DFT results

derived from AMSET without the carriers' screening of phonons (r2SCAN's bands fitted to HSE06's, with spin-orbit coupling), and from the phonons' Boltzmann equation (r2SCAN) gives CuMg2GaTe4 (#121) a maximum p-type thermoelectric figure of merit at 600 K (κL scaled from 300 K) of 0.242.